Computed values

* RuNiLaSrO$_{4}$ (space group I-4m2, tetragonal): r2SCAN+U formation energy from the elements -2.18 eV atom⁻¹
* EuPO$_{3}$ (space group P312, trigonal): r2SCAN+rVV10 formation energy from the elements -2.86 eV atom⁻¹
* InRbSb$_{2}$ (space group P4$_{2}$/ncm, tetragonal): r2SCAN+rVV10 formation energy from the elements -0.40 eV atom⁻¹
* Mg4O(SO4)3 (space group P-43m): PBE formation energy from the elements -1.96 eV atom⁻¹
* AgAsO3 (space group R-3): r2SCANh formation energy from the elements -1.00 eV atom⁻¹
* Rb2PdSe4 (space group C2/m): r2SCAN+rVV10 formation energy from the elements -0.81 eV atom⁻¹
* GaPO$_{4}$ (space group Pc, monoclinic): PBE formation energy from the elements -2.10 eV atom⁻¹ [measured: GaPO4 (trigonal, P3121): formation enthalpy = -1413 kJ/mol]
* La(OH)$_{3}$·5H$_{2}$O (space group P1, triclinic): r2SCAN+rVV10 formation energy from the elements -1.35 eV atom⁻¹
* Cr$_{2}$AlCuSe$_{4}$ (space group I-4, tetragonal): r2SCAN+rVV10 formation energy from the elements -0.58 eV atom⁻¹
* Mo$_{2}$Tl$_{3}$F$_{9}$ (space group R3m, rhombohedral): r2SCAN+U formation energy from the elements -2.40 eV atom⁻¹
* NHCl (space group P-1, triclinic): r2SCAN+rVV10 formation energy from the elements -0.05 eV atom⁻¹
* CsSb$_{2}$ (space group C2/m, monoclinic): HSEsol formation energy from the elements -0.36 eV atom⁻¹
* PdMgF$_{6}$ (space group R-3, rhombohedral): PBE formation energy from the elements -2.12 eV atom⁻¹
* KSbF$_{6}$ (space group R-3, rhombohedral): r2SCAN formation energy from the elements -2.78 eV atom⁻¹
* Cs2MoTc2As3 (space group Amm2): r2SCAN+rVV10 formation energy from the elements -0.53 eV atom⁻¹
* Pt$_{5}$MgP (space group P4/mmm, tetragonal): r2SCAN formation energy from the elements -0.64 eV atom⁻¹
* BeZn$_{2}$Cs$_{2}$Se$_{4}$ (space group C222, orthorhombic): r2SCAN+rVV10 formation energy from the elements -1.10 eV atom⁻¹
* MnRbF$_{4}$ (space group P2$_{1}$/c, monoclinic): r2SCAN+U formation energy from the elements -2.97 eV atom⁻¹
* LiBH$_{4}$ phase III: PBE formation energy from the elements -0.32 eV atom⁻¹ [measured: LiBH4 (Pnma): formation enthalpy = -190.8 kJ/mol (298 K)]
* Gd$_{4}$C$_{2}$NF (space group R3m, rhombohedral): r2SCAN formation energy from the elements -1.37 eV atom⁻¹
* BaLuCuTe2S (space group Cmcm): r2SCAN formation energy from the elements -1.58 eV atom⁻¹
* Ca3ZnS3Br2 (space group P3m1): r2SCAN formation energy from the elements -1.97 eV atom⁻¹
* Cu$_{3}$K$_{4}$F$_{8}$ (space group I4/mmm, tetragonal): r2SCAN formation energy from the elements -2.29 eV atom⁻¹
* TiKO$_{2}$ (space group I-4, tetragonal): r2SCAN+U formation energy from the elements -2.54 eV atom⁻¹
* CaB$_{4}$O$_{6}$F$_{2}$ (space group P-3, trigonal), nonmagnetic calculation: r2SCAN formation energy from the elements -2.85 eV atom⁻¹
* Ni$_{3}$BeS$_{4}$ (space group P-4m2, tetragonal): r2SCAN formation energy from the elements -0.59 eV atom⁻¹
* Be$_{11}$Cu$_{6}$Zr$_{2}$ (space group R-3m, rhombohedral): r2SCAN formation energy from the elements -0.21 eV atom⁻¹
* Pt$_{7}$Yb$_{2}$Rb$_{2}$ (space group P-3m1, trigonal): r2SCAN formation energy from the elements -0.70 eV atom⁻¹
* Re$_{2}$FeO$_{8}$ (space group R-3, rhombohedral): r2SCAN+U formation energy from the elements -1.81 eV atom⁻¹
* CoFeO2 (space group I41/amd): r2SCAN+U formation energy from the elements -1.32 eV atom⁻¹
* RhTeCl (space group P2/m, monoclinic): r2SCAN+rVV10 formation energy from the elements -0.44 eV atom⁻¹
* P$_{2}$NBr$_{7}$ (space group Amm2, orthorhombic): r2SCAN+D4 formation energy from the elements -0.32 eV atom⁻¹